Simulation summary

According to r²SCAN+U, Mg19CoO20 (P4/mmm, tetragonal) has a net magnetic moment μ of 0.00 Bohr magnetons per atom.

According to DFT (r2SCAN), the (010) surface of BaRu2O8 (C2/m) has an electron work function of 5.90 eV.

According to Boltzmann equation in r²SCAN+U, Bi2Fe4O9 (Pbam, orthorhombic) has a relative contribution of phonon coherences to the lattice thermal conductivity at 300 K (BTE, r2SCAN+U) of 12.00 % and a mean fractional phonon linewidth ⟨Γ/ω⟩ at T = 300 K from r²SCAN+U of 3.0 %.

According to an independent-particle absorption spectrum (r²SCAN+rVV10, shifted to HSE06's gap), Li2Sr5Ca10Si4S18 (R-3m) has a computed absorption onset relative to the band gap of 0.04 eV, a birefringence Δn at 589 nm of 0.039 and a RI at 589 nm of 2.37.